Simulation summary

* α-cristobalite SiO2(101) with a single-silanol density of 4.9 nm⁻², band of the bend of OH bonded to Si (one mode per cell) at the reacting site before the step O-HfCl(OH)2* + H2O → O-Hf(OH)3* + HCl (earlier: HfCl4 binds at O-H and loses Cl as HCl, then H2O replaces the grafted group's Cl with OH, releasing HCl (twice)), slab model with a cell area of 1.6 nm²: r²SCAN+rVV10 (remark: not checked against measurements) infrared intensity per cell for polarization perpendicular to the surface 83 km/mol